crystal & case & method & remark & initial-state O 1s binding energy relative to the average for oxygen in the defect-free film [eV] & initial-state oxygen 1s core-electron binding energy minus that of the same atom without the defect [eV] \\
\hline
amorphous ternary oxide containing indium and gallium in a mole ratio of 1 to 5 & O atom (bonded to 3 Ga; 2.45 Å from the defect) at an O vacancy holding one H (charge -1; as H on metal; the missing O was bonded to 4 Ga; nearest metals Ga at 1.4 Å, Ga at 1.8 Å, Ga at 2.3 Å, Ga at 2.5 Å and Ga at 3.3 Å) & r2SCAN meta-GGA & not checked against measurements; a learned potential made the glass; it may ionize in a larger cell; metals trap two of the electrons, and in HSE06 such forms are almost never as stable as charge +1; without the cell's charged background, about 0.2 eV higher per unit of positive charge; with the core hole its sign may differ & -0.46 & -0.24 \\